Simulation summary

In(101) on ZrO2(101) (tetragonal zirconia structure) | r²SCAN+rVV10 with HSE06 band edges | n-type Schottky barrier height: 1.19 eV